{"compound": "α-cristobalite SiO2(101) slab bearing 4.9 single silanols (≡Si-OH) per square nanometer of surface", "system": "band of the skeletal bend at N bonded to two C and Mo (mixed with the skeletal bend at Mo bonded to three N and O; torsion of CH3 bonded to N; one mode per cell) at the reacting site after the step O-H* + Mo(NMe2)4 → O-Mo(NMe2)3* + HNMe2, 1.6 nm² cell", "method": "r2SCAN+rVV10", "remark": "the product may have lower forms; less sure, as it couples to atoms that were held", "share of the named motion in the band [%]": 33}